{"formula": "Pd3PtS4", "sg": "Fmmm", "xc": "PET-OMat-S (machine-learned potential)", "shear modulus (Hill average) [GPa]": 23.79, "Young's modulus (Hill average) [GPa]": 66.08, "highest zone-centre vibration of the computed cell [cm⁻¹]": 406.4, "energy of mixing from PtS and PdS in the P42/mmc structure [meV/atom]": -1.133, "Poisson's ratio (Hill average)": 0.389, "longitudinal speed of sound in a polycrystal [km/s]": 4.342}
{"formula": "hexagonal CrNi3(11-20) slab", "sg": "P-6m2, #187", "case": "slab thickness = 4.9 Å", "xc": "GGA-PBEsol", "remark": "doubtful", "surface energy [J/m2]": 2.88}
{"formula": "monoclinic ScAlO3(001) slab", "sg": "C2/m, #12", "case": "slab thickness = 11.5 Å", "xc": "GGA-PBEsol", "ionization potential [eV]": 6.52}
{"formula": "monoclinic PtLiAgH2", "sg": "C2/c, #15", "xc": "LDA", "density of states within about 0.4 eV of the Fermi level [states/eV per atom]": 0.126}
{"formula": "monoclinic Zn5S4Se", "sg": "Cm, #8", "xc": "GGA-PBEsol", "lattice constant a [Å]": 12.70, "lattice constant b [Å]": 3.829, "lattice constant c [Å]": 9.383}
{"formula": "Ta2VN3", "sg": "P3", "case": "neutral V vacancy (3-fold site), 36-atom cell", "xc": "GGA-PBE", "density of states within about 0.4 eV of the Fermi level [states/eV per atom]": 0.259}
{"formula": "Zr2NbCN2", "sg": "Cm", "xc": "GGA-PBEsol", "volume [Å³/atom]": 12.5}
{"formula": "trigonal Mg2VBr6", "sg": "P-31m, #162", "case": "manganese substitutional on magnesium, substitution level 1/6", "xc": "r²SCAN", "net spin moment of the cell [μB]": 14, "largest spin moment on one atom [μB]": 4.488}
{"formula": "monoclinic HfO2(010) slab", "sg": "P21/c, #14", "case": "slab thickness = 5.2 Å", "xc": "PBE0@PBE", "ionization potential [eV]": 5.52}
{"formula": "In2Ga3As5", "sg": "R3m", "case": "(11-20) surface, 6.2 Å film", "xc": "GGA-PBEsol", "surface energy [J/m2]": 0.62}
{"formula": "RuNi", "case": "thin (110)-oriented layer, t_film ≈ 9 Å, surface ∥ parent {100}_cubic, outermost Ru → W", "xc": "GGA-PBE", "work function [eV]": 4.67}
{"formula": "Li", "sg": "Fm-3m", "xc": "revPBE", "density of states within about 0.2 eV of the Fermi level [states/eV per atom]": 0.499, "mean Fermi velocity [10⁵ m/s]": 8.051}
{"formula": "monoclinic GeSe2", "sg": "C2/c, #15", "xc": "PBE+D3(BJ)", "remark": "doubtful: it relaxed to a cell whose proportions differ from the given one's by over 8%", "volume [Å³/atom]": 27.9}
{"formula": "GeSSe", "sg": "P3m1", "case": "sheet, 3 layers", "xc": "r2SCAN+D3(BJ)", "remark": "doubtful", "ionization potential [eV]": 6.30}
{"formula": "trigonal Pb3STe2(10-10) slab", "sg": "P-3m1, #164", "case": "slab thickness = 15.6 Å", "xc": "GGA-PBE", "ionization potential [eV]": 4.55}
{"formula": "hexagonal CoAg(11-20) slab", "sg": "P-6m2, #187", "case": "slab thickness = 5.4 Å", "xc": "PET-OMat-S (machine-learned potential)", "surface energy [J/m2]": 1.00}